Simulation summary

1. ordered Ta7Si0.5Ge0.5 [Cmmm]: BEEF-vdW (remark: doubtful: it includes the strain energy of another functional's geometry) excess enthalpy over a mechanical mixture of I4/mmm Ta7Ge and I4/mmm Ta7Si 0.255 meV/atom